Computed values

tetragonal AuBi<sub>3</sub> (space group P4/mmm), at 1 GPa / PBEsol / volume 30 Å³ per atom
cubic Zn<sub>3</sub>In (space group Pm-3m) / PET-OMat-S (machine-learned potential) / volume 18 Å³ per atom
cubic Mn<sub>3</sub>GeC (space group Pm-3m) / MACE-MPA-0 (machine-learned potential) / energy of formation -0.1 eV per atom
orthorhombic LaNbCoAu (space group Amm2), on the lattice of LaZrCoAu / PBEsol / density of states within about 0.2 eV of the Fermi level 1.161 states/eV per atom / mean Fermi velocity 2.453 10⁵ m/s